Calculated properties

1. B₂C₈CuN₈ (C2/m), 2D sheet, 2 layers thick: HSE06+D3 theoretical bandgap energy 4.54 eV
2. Ag₂Al₅Ni (R3m), (112̄0) face, 7.1 Å thick film: GGA-PBEsol theoretical bandgap energy 0.00 eV
3. MoNi2Cu (P4/mmm): DFT-LDA theoretical bandgap energy 0.00 eV
4. CdCl₃FRb₂ (Immm), (100) face, 11.1 Å thick film: HSE theoretical bandgap energy 4.60 eV
5. La2NiCuGe2 (P-6m2): PBEsol+DMFT theoretical bandgap energy 0.00 eV
6. AsC₂GaMn₄ (P6̄m2), (112̄0) face, 5.8 Å thick film: HSE theoretical bandgap energy 0.00 eV
7. AlZnZr₂, (100)-oriented film, ~11 Å slab cut parallel to {110} of the tetragonal parent structure, with Ga occupying the outermost Al sites: HSE12s theoretical bandgap energy 0.00 eV
8. Li₂Na₂PbSb₂, (101̄1)-oriented film, slab thickness of about 8 Å, surface indexed in the ordered cell: HSEsol theoretical bandgap energy 0.71 eV